First-principles data

Calculations on [SnCl$_{2}$(H$_{2}$O)$_{2}$] = [SnCl$_{2}$(OH)]⁻ + H$_{2}$O + H⁺ in water with ωB97M-V/SMD//B3LYP-D4 with 12 explicit outer waters plus a DLPNO-CCSD(T) correction found without them (remark: the same calculation in ωB97M-V/SMD missed its lab check; the method's mean absolute error on like measurements is 1.9 log units) yield an acid ionization constant (pK_a) at 25 °C of 0.7.